a-InGaZnO₄ (low density, 4.75 g/cc), Ga atom (neighbours O at 1.90, 1.91, 1.95, 2.06 and 2.15 Å; nearest metal In at 3.11 Å; 2.55 Å from the defect) at interstitial H (charge +1; as a hydroxyl; nearest metals Zn at 2.5 Å, Ga at 2.6 Å, Zn at 2.6 Å, In at 2.6 Å and In at 2.8 Å) by LAK ΔSCF on r2SCAN geometries (remark: not checked against measurements; a learned potential made the glass; without the cell's charged background, about 0.2 eV higher per unit of positive charge) => E_B(Ga 2p) − ⟨E_B(Ga 2p, defect-free film)⟩ 0.82 eV